First-principles data

[LDA] AlGa3N4 [Pmm2]: volume per atom = 13 Å³/atom
[PBE+D3(BJ)] Hf3S4Se2 [P-3m1], (0001) plane strained biaxially by +2%, remaining dimensions unchanged: minimum optical phonon frequency ω_min at the Γ point (imaginary modes negative) = 19.17 cm-1
[PBE] rock-salt ScN [Fm-3m]: formation energy per atom = -1.9 eV/atom [measured: formation enthalpy -67.5 kcal/mol]
[r2SCAN+D3(BJ)-ATM] SnSi3O8 [Immm], biaxially strained by +3% in the (010) plane: energy relative to the unstrained structure = 31.64 meV/atom, mean in-plane stress σ∥ (positive = tensile) = 18.06 GPa
[PBEsol] W2MoGe3Si3 [I4mm], biaxially strained by +2% in the (001) plane: volume per atom = 15 Å³/atom
[PBEsol] WMo [Cmmm]: calculated density = 15.00 g/cm³, average nearest-neighbour interatomic distance = 2.717 Å, lattice parameter a = 3.138 Å, unit cell dimension b = 4.437 Å, lattice parameter c = 4.448 Å, shortest interatomic distance involving W = 2.717 Å
[LDA] PtZnSb2 [P-3m1]: volume per atom = 21 Å³/atom
[r2SCAN] CdZnO2 [P-4m2]: calculated bandgap energy = 0.4 eV
[PBEsol] Cs4LiFeBr8 [P4/mmm], +3% biaxial strain in the (001) plane: magnetization M = 0.2 μB per atom
[optB88-vdW] NaFeSn2O6 [C2/c], (001) plane strained biaxially by +1.6%, remaining dimensions unchanged (remark: not the ground state): max. atomic spin moment ms = 4.023 μ_B
[AM05] CsGeCl3 [Pm-3m], in the CsGeBr3 lattice: direction-averaged hole mass mh (harmonic mean) = 0.165 mₑ
[PBE] Fe2Co2N [P4/mmm], biaxially strained by -2.4% in the (001) plane: out-of-plane strain normal to (001) = 1.606 %